Calculated properties

| Formula | Space group | Method | Remark | B$_0$ [GPa] |
|---|---|---|---|---|
| AuHfIn | Cmcm | PET-OMAD-S (machine-learned potential) | - | 91 |
| Mn8FeCoPt6 | Fmmm | PET-OMat-S (machine-learned potential) | not the ground state | 109 |
| BaO$_6$SrTaZr | F$\bar{4}$3m | DFT (PBEsol) | - | 179 |
| Pd2AuZn | P4/mmm | DFT (r2SCAN) | - | 162 |
| Ag2Au6InSb | C2 | DFT (PBEsol) | - | 129 |
| Ru7Rh2Pt5 | P3m1 | DFT (PBEsol) | - | 309 |
| Cu$_3$Ni$_2$Pt$_9$W$_2$ | Fmm2 | EAM (force field) | - | 213 |
| NaRhSe2 | R-3m | DFT (PBEsol) | - | 58 |
| PtRhSr$_4$ | C2/c | SevenNet-l3i5 (machine-learned potential) | - | 27 |
| Ir$_3$O$_8$Ru | Immm | DFT (PBEsol) | - | 297 |
| InGaS2Se | Cmc21 | rVV10 | - | 38 |
| CuMnZn$_3$Zr | R3m | DFT (PBEsol) | - | 130 |